Computed values

With HSE06 hybrid DFT, we obtain for GeI3In (Pnma, orthorhombic) a theoretical bandgap energy of 2.32 eV.